Computed values

Calculations on Ni substituting for Pt in LaPtCu4 [P-6m2] (1 in 6) with HSE06 yield a density of states within about 0.4 eV of the Fermi level of 0.384 states/eV per atom.
Calculations on tetragonal CrPd$_{14}$Ag [P4/mmm] with PBEsol yield a density of states within about 0.4 eV of the Fermi level of 1.368 states/eV per atom, a spin polarisation near the Fermi level of 19.67 % and a largest spin moment on one atom of 2.768 μB.